Computed values

Crystal  System  Theory  Remark  ΔBE(Ga 2p) relative to the Ga mean in the defect-free film [eV]
amorphous InGaZnO4 of low density (5.24 g/cm³)  Ga atom (with a share of the trapped electrons; neighbours O at 1.84, 1.84 and 2.00 Å; nearest metal Ga at 2.42 Å; 3.32 Å from the defect) at interstitial H (charge -1; as a hydroxyl; nearest metals Zn at 2.5 Å, Ga at 2.7 Å, In at 2.9 Å, Ga at 3.3 Å and Ga at 3.6 Å)  r2SCAN ΔSCF  not checked against measurements; a learned potential made the glass; metals trap two of the electrons, and in HSE06 such forms are almost never as stable as charge +1; includes a lasting rearrangement of the glass; without the cell's charged background, about 0.2 eV higher per unit of positive charge  -0.25